compound & symmetry & case & functional & remark & surface energy per unit area [J m-2] \\
\hline
BeCd$_{4}$SSe$_{4}$ & R3m & (11-20) surface, 6.2 Å film & DFT-r2SCAN & - & 0.34 \\
MnP-type NiSi & Pnma & (001) surface, 13.8 Å film & r2SCAN+rVV10 & doubtful: it includes the strain energy of another functional's geometry & 2.31 \\
KLiZnTe$_{2}$ & I-4m2 & (100) surface, 17.3 Å film & r2SCAN+D3(BJ)-ATM & - & 0.50 \\
Ir$_{3}$Ni & P-6m2 & (11-20) surface, 4.0 Å film & DFT-PBEsol & - & 3.14 \\
TaPt$_{3}$Ni & C2/c & (110) surface, 8.5 Å film & EAM (force field) & - & 2.37 \\
YHf$_{2}$Zr$_{3}$N$_{6}$ & C2/m & (100) surface, 20.6 Å film & DFT-r2SCAN & - & 1.69 \\
Pb$_{2}$SeTe & P4/nmm & (100) surface, 8.9 Å film & PET-OMat-S (machine-learned potential) & - & 0.19 \\
Al$_{5}$P$_{2}$AsSb$_{2}$ & R3m & (11-20) surface, 8.2 Å film & GAM & doubtful: it includes the strain energy of another functional's geometry & 0.46 \\
HfTiGe & P-62m & (10-10) surface, 6.1 Å film & BEEF-vdW & doubtful: it includes the strain energy of another functional's geometry & 2.31 \\
Cu$_{5}$Sb & C2/m & (010) surface, 3.7 Å film & r2SCAN+SOC & doubtful: it includes the strain energy of another functional's geometry & 1.16 \\
α-Nb$_{2}$C & Pnma & (010) surface, 9.2 Å film & PET-OMAD-S (machine-learned potential) & - & 3.10 \\
Sc$_{2}$ZnGa & Fm-3m & (110) surface, 11.7 Å film & PET-OMAD-S (machine-learned potential) & - & 1.36 \\
LaCuS2 & P3m1 & (11-20) surface, 12.1 Å film & DFT (LDA) & doubtful: it includes the strain energy of another functional's geometry & 0.65 \\
Co$_{4}$Pt$_{2}$Cu & R-3m & (11-20) surface, 5.2 Å film & optB88-vdW & doubtful: it includes the strain energy of another functional's geometry & 2.34 \\
Al2VO5 & Cmcm & (010) surface, 9.3 Å film & DFT-r2SCAN & - & 1.18 \\
CsRbTlBi & Imm2 & (010) surface, 15.7 Å film & DFT-PBEsol & - & 0.22 \\
BaCaSi & Pnma & (100) surface, 12.7 Å film & DFT-r2SCAN & - & 0.92 \\
K$_{2}$NaTiOF$_{5}$ & I4mm & (100) surface, 8.8 Å film & HSE12s & doubtful: it includes the strain energy of another functional's geometry & 0.41 \\
RbGeO6I & P312 & (11-20) surface, 7.6 Å film & DFT-PBEsol & - & 0.85 \\
BaMgPF & P4/nmm & (101) surface, 7.8 Å film & DFT-HSE06 & - & 0.71 \\
Sc$_{5}$Sb$_{4}$Se & Immm & (100) surface, 8.1 Å film & PET-OMat-S (machine-learned potential) & - & 0.93 \\
Sr$_{2}$CaAg$_{6}$ & P6/mmm & (10-10) surface, 7.1 Å film & PET-OMAD-S (machine-learned potential) & - & 0.78 \\
Fe$_{2}$Pt$_{3}$ & Fdd2 & (100) surface, 6.9 Å film & DFT (LDA) & doubtful: it includes the strain energy of another functional's geometry & 2.07 \\
Co3Sn4 & R-3m & (0001) surface, 8.8 Å film & DFT (LDA) & doubtful: it includes the strain energy of another functional's geometry & 0.86 \\